Calculated properties

compound	case	functional	remark	closest bonding distance of adsorbate Si to surface Cu [Å]	closest bonding distance of adsorbate H to surface Cu [Å]	largest adsorption-induced change in Si-H bond length [Å]	largest adsorption-induced change in Si-O bond length [Å]	largest adsorption-induced change in O-H bond length [Å]
SiH3(OH) on unpassivated, bare Cu(111)	coverage 1.14 per nm², intact	r²SCAN+rVV10	at best metastable, as a reacted form is lower in r2SCAN+rVV10	2.38	1.59	0.203	-0.007	0.007